1. Na6AsPS8 (space group No. 6): r²SCAN mean electronic dielectric constant ε_∞ 3.209, n_avg (long-wavelength limit, mean over directions) 1.791
2. CaNiSn (space group No. 129): PET-OMat-S (machine-learned potential) stiffness matrix element C44 16.23 GPa, Poisson's ratio from the Hill-averaged bulk and shear moduli 0.307, longitudinal sound speed in the polycrystalline material 4.013 km s⁻¹, transverse sound velocity v_t of the polycrystalline aggregate 2.117 km s⁻¹, elastic Debye temperature θ_D 248.7 K
3. YNiRh (space group No. 187), with the lattice vectors of YNiCu: HISS theoretical bandgap 0.00 eV
4. LiRuF6 (space group No. 149), under biaxial strain of +1.2% in the (0001) plane: r²SCAN net magnetic moment μ 0.38 μB/atom
5. YSc5WO12 (space group No. 1), under biaxial strain of +1% in the (001) plane: r²SCAN static dielectric constant ε_0 30.2
6. W2V3 (space group No. 69): r²SCAN ρ 12.03 g/cc, average nearest-neighbor distance ⟨d_NN⟩ 2.568 Å, a-axis length 3.096 Å, unit cell dimension b 4.409 Å, lattice constant c 21.05 Å, mean bond length between the W site and its 14 nearest neighbours 2.874 Å
7. TaAl (space group No. 198): LAK V/N 17.6 Å^3/atom
8. Ni4InSn7 (space group No. 38): PET-OMat-S (machine-learned potential) arithmetic mean of the Voigt and Reuss shear moduli 34.13 GPa, Young's modulus E in the Hill approximation 90.20 GPa, maximum zone-centre phonon frequency ω_max of the modelled cell 169.5 1/cm, mixing enthalpy with respect to I4/mcm NiIn2 and I4/mcm NiSn2 -10.40 meV per atom, Poisson's ratio from the Hill-averaged bulk and shear moduli 0.321, longitudinal sound speed in the polycrystalline material 3.908 km s⁻¹